Ga2S3 (space group P-3c1) / r2SCAN+rVV10 / minimum energy separation to the next conduction band for states near the CBM 0.29 eV / effective electron mass mn* in the direction of lowest mass 0.35 m_e / heaviest principal electron mass 0.49 m_e / energy separation between the CBM and the opposite-spin conduction band edge 0.00 eV / splitting between the lowest and next conduction bands at the conduction band minimum 0.37 eV / smallest energy separation to the next band among states near the valence band maximum 0.00 eV